Within r2SCAN, TlAgSnFCl$_{5}$ [#44] (remark: doubtful: the cell and its end members may not have kept one structure) is found to have a ΔE$_{mix}$ vs. I4mm Tl$_{2}$SnFCl$_{5}$ and I4mm Ag$_{2}$SnFCl$_{5}$ of 1.249 meV atom⁻¹.